Simulation summary

formula & space group & theory & K$_{0}$ [GPa] & experiment \\
\hline
BaZrWN$_{4}$ (barium zirconium tungsten nitride) & P2$_{1}$/m & r²SCAN & 75 & - \\
intermetallic Ti$_{6}$NbIn & Pm$\bar{3}$ & r²SCAN & 113 & - \\
intermetallic Pd$_{5}$ZnIn$_{4}$ & P4/mmm & r²SCAN & 139 & - \\
BaAgAu$_{2}$Si (barium silver gold silicide) & P4/mmm & r²SCAN & 66 & - \\
Mg2HfZrRh4 & P4/mmm & r²SCAN & 167 & - \\
intermetallic Ca$_{3}$Au$_{8}$Bi & P3m1 & r²SCAN & 92 & - \\
Cs$_{4}$Ti$_{3}$S$_{14}$ (cesium titanium sulfide) & C2/c & r²SCAN+rVV10 & 22 & - \\
Ni$_{2}$FeSe$_{4}$ (nickel iron selenide) & C2/m & r²SCAN & 69 & - \\
intermetallic SrCa$_{3}$Cu$_{4}$ & P3m1 & r²SCAN+rVV10 & 30 & - \\
Y2O2Se & P-3m1 & r²SCAN & 118 & - \\
intermetallic Mg$_{6}$NiPt$_{5}$ & Cmmm & r²SCAN & 130 & - \\
Ca$_{2}$MnTiO$_{6}$ (calcium manganese titanium oxide) & P2$_{1}$/c & r²SCAN+U & 194 & - \\
intermetallic Ca$_{5}$Zn$_{6}$ & Cmmm & r²SCAN & 36 & - \\
Zn$_{2}$GeTe$_{4}$ & I$\bar{4}$2m & r²SCAN+rVV10 & 35 & - \\
intermetallic RuRhAl$_{2}$ & P4/mmm & r²SCAN & 219 & - \\
CaCO3-IIIb & P-1 & r²SCAN & 68 & CaCO3 (calcite, R-3c): bulk modulus = 73.3 GPa (298 K, adiabatic, isotropic average) \\
Ti2WGe6 & C222 & r²SCAN & 146 & - \\
intermetallic Mg$_{2}$AuIn & P4/mmm & r²SCAN & 60 & - \\
Na3Ga(HPO4)(PO4)(OH) & C2/m & r²SCAN & 64 & - \\
BaBi$_{3}$Fe$_{3}$TiO$_{12}$ & R3 & r²SCAN+U & 107 & - \\
BaTi$_{8}$O$_{16}$ (barium titanium oxide) & I$\bar{4}$ & r²SCAN+U & 140 & - \\
SrScIn & P4/nmm & r²SCAN & 36 & - \\
Cr2Co3Ir3 & Pm & r²SCAN & 213 & - \\
intermetallic Sc$_{4}$IrCu$_{2}$In & R$\bar{3}$m & r²SCAN & 103 & - \\
SrYSe$_{2}$ (strontium yttrium selenide) & R$\bar{3}$m & r²SCAN+rVV10 & 65 & - \\
La$_{2}$Pd$_{4}$P$_{3}$ (lanthanum palladium phosphide) & I$\bar{4}$m2 & r²SCAN & 127 & - \\
SrSiS$_{3}$ & C2/m & r²SCAN & 37 & - \\
Ti4PS5 & C2/m & r²SCAN & 81 & - \\
copper antimony diselenide & Pm & r²SCAN+rVV10 & 32 & - \\
La$_{2}$As$_{4}$O$_{9}$ & P$\bar{1}$ & r²SCAN & 31 & - \\
intermetallic La$_{2}$PdAl$_{10}$ & I4/mmm & r²SCAN & 81 & - \\
intermetallic Y$_{4}$Ag$_{3}$Sn & I4/mmm & r²SCAN & 71 & - \\